Simulation summary

According to r2SCAN meta-GGA, nickel monoaluminide [No. 221] (uniaxial tension along [100] superimposed on a constant hydrostatic pressure of 8 GPa, other stress components relaxed, stress and strain relative to the hydrostatic state) (remark: past the first instability in r2SCAN) has a volume change (at 40% tensile strain) of 11.0 %, a volume change (at 42.5% tensile strain) of 12.5 %, a volume change (at 45% tensile strain) of 14.0 %, a volume change (at 47.5% tensile strain) of 15.5 %, a volume change (at 50% tensile strain) of 17.0 % and a volume change (at 52.5% tensile strain) of 18.6 %.
At the r2SCAN meta-GGA level, nickel monosilicide [No. 62] (MnP-type, b < a < c, uniaxial compression along [001], all other stress components relaxed) shows a volume change (at 10% compressive strain) of -3.4 %.
According to r2SCAN meta-GGA, indium(III) arsenide [No. 216] ([100] tensile deformation with full transverse and shear relaxation) has a volume change (at 30% tensile strain) of 12.2 %, a volume change (at 32.5% tensile strain) of 12.6 %, a volume change (at 35% tensile strain) of 12.9 % and a volume change (at 37.5% tensile strain) of 11.1 %.
According to r2SCAN meta-GGA, rhodium metal [No. 225] ([111] tensile deformation with full transverse and shear relaxation) (remark: run without spin, though a magnetic state lies lower at the highest stress; past the first instability in r2SCAN) has a volume change (at 10% tensile strain) of 6.5 %, a volume change (at 12.5% tensile strain) of 8.2 %, a volume change (at 15% tensile strain) of 9.9 %, a volume change (at 17.5% tensile strain) of 11.6 %, a volume change (at 20% tensile strain) of 13.4 % and a volume change (at 22.5% tensile strain) of 15.2 %.
According to r2SCAN meta-GGA, RuSi [Pm-3m] (in tension along [100], other stresses relaxed) (remark: past the first instability in r2SCAN) has a volume change (at 8.8% tensile strain) of 4.5 %, a volume change (at 10% tensile strain) of 4.9 %, a volume change (at 10.9% tensile strain) of 5.1 %, a volume change (at 12.5% tensile strain) of 5.3 % and a volume change (at 15% tensile strain) of 5.5 %.
At the r2SCAN meta-GGA level, an ordered alloy with Mg on 1 of 16 Si sites in Si [Fd-3m] (neutral Si15Mg cell of symmetry F-43m, in tension along [111], other stresses relaxed) shows a volume change (at 15% tensile strain) of 8.2 %, a volume change (at 17.5% tensile strain) of 10.0 % and a volume change (at 20% tensile strain) of 11.9 %.
At the r2SCAN meta-GGA level, lanthana [No. 164] (A-type structure, in tension along [10-10], other stresses relaxed) shows a volume change (at 26.2% tensile strain) of 8.8 % and a volume change (at 27.5% tensile strain) of 7.1 %.
At the r2SCAN meta-GGA level, gallium(III) nitride [No. 186] (wurtzite, [0001] tension at a fixed hydrostatic pressure of 8 GPa, other stress components relaxed, stress and strain relative to the hydrostatic state) shows a volume change (at 15% tensile strain) of 11.0 %, a volume change (at 15.8% tensile strain) of 11.9 %, a volume change (at 17.5% tensile strain) of 13.6 % and a volume change (at 20% tensile strain) of 16.9 %.
According to r2SCAN meta-GGA, tungsten disilicide [No. 139] (C11b, [1$\bar{1}$1](110) shear, all other σ$_{ij}$ = 0) has a volume change (at 1.4% shear strain) of 0.0 %, a volume change (at 3.5% shear strain) of 0.1 %, a volume change (at 7% shear strain) of 0.3 %, a volume change (at 10.5% shear strain) of 0.7 %, a volume change (at 14% shear strain) of 1.3 % and a volume change (at 17.5% shear strain) of 1.9 %.
At the r2SCAN meta-GGA level, hafnia [No. 14] (monoclinic baddeleyite phase, a < b < c, β = 100°, [010] tension, all other stress components relaxed) shows a volume change (at 10.9% tensile strain) of 3.6 %, a volume change (at 11.2% tensile strain) of 4.0 % and a volume change (at 11.6% tensile strain) of 4.4 %.
At the r2SCAN meta-GGA level, indium(III) phosphide [No. 216] (uniaxial tension along [100] superimposed on a constant hydrostatic pressure of 8 GPa, other stress components relaxed, stress and strain relative to the hydrostatic state) (remark: past the first instability in r2SCAN) shows a volume change (at 33.8% tensile strain) of 6.9 % and a volume change (at 35% tensile strain) of 6.1 %.
At the r2SCAN meta-GGA level, C [Fd-3m] (in shear on (111) along [11-2], other stresses relaxed) shows a volume change (at 1.4% shear strain) of 0.0 %, a volume change (at 3.5% shear strain) of 0.0 %, a volume change (at 7% shear strain) of 0.1 %, a volume change (at 10.5% shear strain) of 0.3 %, a volume change (at 14% shear strain) of 0.5 % and a volume change (at 17.5% shear strain) of 0.7 %.
At the r2SCAN meta-GGA level, silicon carbide [No. 216] ([111] tensile deformation with full transverse and shear relaxation) shows a volume change (at 1% tensile strain) of 0.8 %, a volume change (at 2.5% tensile strain) of 2.1 %, a volume change (at 5% tensile strain) of 4.4 %, a volume change (at 7.5% tensile strain) of 6.7 %, a volume change (at 10% tensile strain) of 9.0 % and a volume change (at 12.5% tensile strain) of 11.5 %.
At the r2SCAN meta-GGA level, aluminum [No. 225] (uniaxial tension along [111] superimposed on a constant hydrostatic tensile stress of 2 GPa, other stress components relaxed, stress and strain relative to the hydrostatic state) shows a volume change (at 15% tensile strain) of 9.3 %.
At the r2SCAN meta-GGA level, boron arsenide [No. 216] (fully relaxed (111)[11$\bar{2}$] shear deformation) shows a volume change (at 21% shear strain) of -0.2 %, a volume change (at 24.5% shear strain) of -0.4 %, a volume change (at 28% shear strain) of -0.7 %, a volume change (at 31.5% shear strain) of -0.9 %, a volume change (at 35% shear strain) of -1.3 % and a volume change (at 38.5% shear strain) of -1.5 %.
At the r2SCAN meta-GGA level, copper [No. 225] (stretched equally in all directions within (111), thickness unconstrained) shows a volume change (at 0.8% biaxial strain) of 1.0 %, a volume change (at 2% biaxial strain) of 2.6 %, a volume change (at 4% biaxial strain) of 5.0 %, a volume change (at 6% biaxial strain) of 7.4 %, a volume change (at 8% biaxial strain) of 9.6 % and a volume change (at 10% biaxial strain) of 11.8 %.